First-principles data

| formula | space group | theory | plasma frequency [eV] | rms Fermi velocity [×10⁵ m/s] | resistivity times mean free path [×10⁻¹⁶ Ω m²] | lowest plasma frequency [eV] | highest plasma frequency [eV] | resistivity times mean free path along best axis [×10⁻¹⁶ Ω m²] |
|---|---|---|---|---|---|---|---|---|
| CoRhIr$_{6}$ | P4/mmm | r2SCAN | 5.48 | 4.48 | 8.36 | 5.32 | 5.55 | 8.15 |
| LaZn$_{2}$Al$_{4}$ | Cmmm | r2SCAN | 5.27 | 7.66 | 14.6 | 4.30 | 5.93 | 12.0 |